First-principles data

CaAg2S4 (I41/a) by WC -> V/N 20.6 Å³ per atom
NbAl3 (No. 221) by r2SCAN -> V/N 15.6 Å³ per atom